Relaxed structures from a DFT study of NbC (Fm-3m); in tension along [111]

They can include metastable forms, forms that only their symmetry keeps from distorting, and reference structures, such as a clean host or a free molecule. Many lattices were held, and may come from another functional.

The crystal (NbC), relaxed in r2SCAN with its tensile strain held at 1% and its other strains free:
{"group": "R-3m", "cell": {"a": 3.161, "c": 7.841}, "sites": [["C", "3b", 0, 0, 0.5], ["Nb", "3a", 0, 0, 0]]}

The crystal (NbC), relaxed in r2SCAN with its tensile strain held at 2.5% and its other strains free:
{"group": "R-3m", "cell": {"a": 3.15, "c": 7.957}, "sites": [["C", "3b", 0, 0, 0.5], ["Nb", "3a", 0, 0, 0]]}

The crystal (NbC), relaxed in r2SCAN with its tensile strain held at 5% and its other strains free:
{"group": "R-3m", "cell": {"a": 3.133, "c": 8.151}, "sites": [["C", "3b", 0, 0, 0.5], ["Nb", "3a", 0, 0, 0]]}

The crystal (NbC), relaxed in r2SCAN with its tensile strain held at 7.5% and its other strains free:
{"group": "R-3m", "cell": {"a": 3.117, "c": 8.346}, "sites": [["C", "3b", 0, 0, 0.5], ["Nb", "3a", 0, 0, 0]]}

The crystal (NbC), relaxed in r2SCAN with its tensile strain held at 10% and its other strains free:
{"group": "R-3m", "cell": {"a": 3.101, "c": 8.54}, "sites": [["C", "3b", 0, 0, 0.5], ["Nb", "3a", 0, 0, 0]]}

The crystal (NbC), relaxed in r2SCAN with its tensile strain held at 12.5% and its other strains free:
{"group": "R-3m", "cell": {"a": 3.089, "c": 8.734}, "sites": [["C", "3b", 0, 0, 0.5], ["Nb", "3a", 0, 0, 0]]}

The crystal (NbC), relaxed in r2SCAN with its tensile strain held at 15% and its other strains free:
{"group": "R-3m", "cell": {"a": 3.076, "c": 8.928}, "sites": [["C", "3b", 0, 0, 0.5], ["Nb", "3a", 0, 0, 0]]}

The crystal (NbC), relaxed in r2SCAN with its tensile strain held at 17.5% and its other strains free:
{"group": "R-3m", "cell": {"a": 3.064, "c": 9.122}, "sites": [["C", "3b", 0, 0, 0.5], ["Nb", "3a", 0, 0, 0]]}

The crystal (NbC), relaxed in r2SCAN with its tensile strain held at 20% and its other strains free:
{"group": "R-3m", "cell": {"a": 3.051, "c": 9.316}, "sites": [["C", "3b", 0, 0, 0.5], ["Nb", "3a", 0, 0, 0]]}

The crystal (NbC), relaxed in r2SCAN with its tensile strain held at 22.5% and its other strains free:
{"group": "R-3m", "cell": {"a": 3.037, "c": 9.51}, "sites": [["C", "3b", 0, 0, 0.5], ["Nb", "3a", 0, 0, 0]]}

The crystal (NbC), relaxed in r2SCAN with its tensile strain held at 25% and its other strains free:
{"group": "R-3m", "cell": {"a": 3.021, "c": 9.704}, "sites": [["C", "3b", 0, 0, 0.5], ["Nb", "3a", 0, 0, 0]]}

The crystal (NbC), relaxed in r2SCAN with its tensile strain held at 27.5% and its other strains free:
{"group": "R-3m", "cell": {"a": 3.004, "c": 9.898}, "sites": [["C", "3b", 0, 0, 0.5], ["Nb", "3a", 0, 0, 0]]}

The crystal (NbC), relaxed in r2SCAN with its tensile strain held at 30% and its other strains free:
{"group": "R-3m", "cell": {"a": 2.986, "c": 10.092}, "sites": [["C", "3b", 0, 0, 0.5], ["Nb", "3a", 0, 0, 0]]}

The crystal (NbC), relaxed in r2SCAN with its tensile strain held at 35% and its other strains free:
{"group": "R-3m", "cell": {"a": 2.946, "c": 10.48}, "sites": [["C", "3b", 0, 0, 0.5], ["Nb", "3a", 0, 0, 0]]}

The crystal (NbC), relaxed in r2SCAN with its tensile strain held at 37.5% and its other strains free:
{"group": "R-3m", "cell": {"a": 2.925, "c": 10.675}, "sites": [["C", "3b", 0, 0, 0.5], ["Nb", "3a", 0, 0, 0]]}

The crystal (NbC), relaxed in r2SCAN with its tensile strain held at 32.5% and its other strains free:
{"group": "R-3m", "cell": {"a": 2.967, "c": 10.286}, "sites": [["C", "3b", 0, 0, 0.5], ["Nb", "3a", 0, 0, 0]]}

The crystal (NbC), relaxed in r2SCAN with its tensile strain held at 40% and its other strains free:
{"group": "R-3m", "cell": {"a": 2.896, "c": 10.869}, "sites": [["C", "3b", 0, 0, 0.5], ["Nb", "3a", 0, 0, 0]]}

The crystal (NbC), relaxed in PBEsol with its tensile strain held at 1% and its other strains free:
{"group": "R-3m", "cell": {"a": 3.139, "c": 7.786}, "sites": [["C", "3b", 0, 0, 0.5], ["Nb", "3a", 0, 0, 0]]}

The crystal (NbC), relaxed in PBEsol with its tensile strain held at 2.5% and its other strains free:
{"group": "R-3m", "cell": {"a": 3.127, "c": 7.902}, "sites": [["C", "3b", 0, 0, 0.5], ["Nb", "3a", 0, 0, 0]]}

The crystal (NbC), relaxed in PBEsol with its tensile strain held at 5% and its other strains free:
{"group": "R-3m", "cell": {"a": 3.109, "c": 8.094}, "sites": [["C", "3b", 0, 0, 0.5], ["Nb", "3a", 0, 0, 0]]}

The crystal (NbC), relaxed in PBEsol with its tensile strain held at 7.5% and its other strains free:
{"group": "R-3m", "cell": {"a": 3.092, "c": 8.287}, "sites": [["C", "3b", 0, 0, 0.5], ["Nb", "3a", 0, 0, 0]]}

The crystal (NbC), relaxed in PBEsol with its tensile strain held at 10% and its other strains free:
{"group": "R-3m", "cell": {"a": 3.076, "c": 8.48}, "sites": [["C", "3b", 0, 0, 0.5], ["Nb", "3a", 0, 0, 0]]}

The crystal (NbC), relaxed in PBEsol with its tensile strain held at 12.5% and its other strains free:
{"group": "R-3m", "cell": {"a": 3.062, "c": 8.672}, "sites": [["C", "3b", 0, 0, 0.5], ["Nb", "3a", 0, 0, 0]]}

The crystal (NbC), relaxed in PBEsol with its tensile strain held at 15% and its other strains free:
{"group": "R-3m", "cell": {"a": 3.049, "c": 8.865}, "sites": [["C", "3b", 0, 0, 0.5], ["Nb", "3a", 0, 0, 0]]}

The crystal (NbC), relaxed in PBEsol with its tensile strain held at 17.5% and its other strains free:
{"group": "R-3m", "cell": {"a": 3.035, "c": 9.058}, "sites": [["C", "3b", 0, 0, 0.5], ["Nb", "3a", 0, 0, 0]]}

The crystal (NbC), relaxed in PBEsol with its tensile strain held at 20% and its other strains free:
{"group": "R-3m", "cell": {"a": 3.021, "c": 9.251}, "sites": [["C", "3b", 0, 0, 0.5], ["Nb", "3a", 0, 0, 0]]}

The crystal (NbC), relaxed in PBEsol with its tensile strain held at 22.5% and its other strains free:
{"group": "R-3m", "cell": {"a": 3.004, "c": 9.443}, "sites": [["C", "3b", 0, 0, 0.5], ["Nb", "3a", 0, 0, 0]]}

The crystal (NbC), relaxed in PBEsol with its tensile strain held at 25% and its other strains free:
{"group": "R-3m", "cell": {"a": 2.985, "c": 9.636}, "sites": [["C", "3b", 0, 0, 0.5], ["Nb", "3a", 0, 0, 0]]}

The crystal (NbC), relaxed in PBEsol with its tensile strain held at 27.5% and its other strains free:
{"group": "R-3m", "cell": {"a": 2.967, "c": 9.829}, "sites": [["C", "3b", 0, 0, 0.5], ["Nb", "3a", 0, 0, 0]]}

The crystal (NbC), relaxed in PBEsol with its tensile strain held at 30% and its other strains free:
{"group": "R-3m", "cell": {"a": 2.95, "c": 10.021}, "sites": [["C", "3b", 0, 0, 0.5], ["Nb", "3a", 0, 0, 0]]}

The crystal (NbC), relaxed in PBEsol with its tensile strain held at 32.5% and its other strains free:
{"group": "R-3m", "cell": {"a": 2.931, "c": 10.214}, "sites": [["C", "3b", 0, 0, 0.5], ["Nb", "3a", 0, 0, 0]]}

The crystal (NbC), relaxed in PBEsol with its tensile strain held at 37.5% and its other strains free:
{"group": "R-3m", "cell": {"a": 2.89, "c": 10.6}, "sites": [["C", "3b", 0, 0, 0.5], ["Nb", "3a", 0, 0, 0]]}

The crystal (NbC), relaxed in PBEsol with its tensile strain held at 40% and its other strains free:
{"group": "R-3m", "cell": {"a": 2.865, "c": 10.792}, "sites": [["C", "3b", 0, 0, 0.5], ["Nb", "3a", 0, 0, 0]]}

The crystal (NbC), relaxed in PBEsol with its tensile strain held at 35% and its other strains free:
{"group": "R-3m", "cell": {"a": 2.911, "c": 10.407}, "sites": [["C", "3b", 0, 0, 0.5], ["Nb", "3a", 0, 0, 0]]}

The crystal (NbC), relaxed in RPBE with its tensile strain held at 1% and its other strains free:
{"group": "R-3m", "cell": {"a": 3.177, "c": 7.879}, "sites": [["C", "3b", 0, 0, 0.5], ["Nb", "3a", 0, 0, 0]]}

The crystal (NbC), relaxed in RPBE with its tensile strain held at 2.5% and its other strains free:
{"group": "R-3m", "cell": {"a": 3.166, "c": 7.996}, "sites": [["C", "3b", 0, 0, 0.5], ["Nb", "3a", 0, 0, 0]]}

The crystal (NbC), relaxed in RPBE with its tensile strain held at 5% and its other strains free:
{"group": "R-3m", "cell": {"a": 3.148, "c": 8.192}, "sites": [["C", "3b", 0, 0, 0.5], ["Nb", "3a", 0, 0, 0]]}

The crystal (NbC), relaxed in RPBE with its tensile strain held at 7.5% and its other strains free:
{"group": "R-3m", "cell": {"a": 3.132, "c": 8.387}, "sites": [["C", "3b", 0, 0, 0.5], ["Nb", "3a", 0, 0, 0]]}

The crystal (NbC), relaxed in RPBE with its tensile strain held at 10% and its other strains free:
{"group": "R-3m", "cell": {"a": 3.116, "c": 8.582}, "sites": [["C", "3b", 0, 0, 0.5], ["Nb", "3a", 0, 0, 0]]}

The crystal (NbC), relaxed in RPBE with its tensile strain held at 12.5% and its other strains free:
{"group": "R-3m", "cell": {"a": 3.104, "c": 8.777}, "sites": [["C", "3b", 0, 0, 0.5], ["Nb", "3a", 0, 0, 0]]}

The crystal (NbC), relaxed in RPBE with its tensile strain held at 15% and its other strains free:
{"group": "R-3m", "cell": {"a": 3.091, "c": 8.972}, "sites": [["C", "3b", 0, 0, 0.5], ["Nb", "3a", 0, 0, 0]]}

The crystal (NbC), relaxed in RPBE with its tensile strain held at 17.5% and its other strains free:
{"group": "R-3m", "cell": {"a": 3.078, "c": 9.167}, "sites": [["C", "3b", 0, 0, 0.5], ["Nb", "3a", 0, 0, 0]]}

The crystal (NbC), relaxed in RPBE with its tensile strain held at 20% and its other strains free:
{"group": "R-3m", "cell": {"a": 3.065, "c": 9.362}, "sites": [["C", "3b", 0, 0, 0.5], ["Nb", "3a", 0, 0, 0]]}

The crystal (NbC), relaxed in RPBE with its tensile strain held at 22.5% and its other strains free:
{"group": "R-3m", "cell": {"a": 3.05, "c": 9.557}, "sites": [["C", "3b", 0, 0, 0.5], ["Nb", "3a", 0, 0, 0]]}

The crystal (NbC), relaxed in RPBE with its tensile strain held at 25% and its other strains free:
{"group": "R-3m", "cell": {"a": 3.033, "c": 9.752}, "sites": [["C", "3b", 0, 0, 0.5], ["Nb", "3a", 0, 0, 0]]}

The crystal (NbC), relaxed in RPBE with its tensile strain held at 27.5% and its other strains free:
{"group": "R-3m", "cell": {"a": 3.016, "c": 9.947}, "sites": [["C", "3b", 0, 0, 0.5], ["Nb", "3a", 0, 0, 0]]}

The crystal (NbC), relaxed in RPBE with its tensile strain held at 30% and its other strains free:
{"group": "R-3m", "cell": {"a": 3.0, "c": 10.142}, "sites": [["C", "3b", 0, 0, 0.5], ["Nb", "3a", 0, 0, 0]]}

The crystal (NbC), relaxed in RPBE with its tensile strain held at 37.5% and its other strains free:
{"group": "R-3m", "cell": {"a": 2.944, "c": 10.727}, "sites": [["C", "3b", 0, 0, 0.5], ["Nb", "3a", 0, 0, 0]]}

The crystal (NbC), relaxed in RPBE with its tensile strain held at 40% and its other strains free:
{"group": "R-3m", "cell": {"a": 2.919, "c": 10.922}, "sites": [["C", "3b", 0, 0, 0.5], ["Nb", "3a", 0, 0, 0]]}

The crystal (NbC), relaxed in RPBE with its tensile strain held at 32.5% and its other strains free:
{"group": "R-3m", "cell": {"a": 2.982, "c": 10.337}, "sites": [["C", "3b", 0, 0, 0.5], ["Nb", "3a", 0, 0, 0]]}

The crystal (NbC), relaxed in RPBE with its tensile strain held at 35% and its other strains free:
{"group": "R-3m", "cell": {"a": 2.963, "c": 10.532}, "sites": [["C", "3b", 0, 0, 0.5], ["Nb", "3a", 0, 0, 0]]}
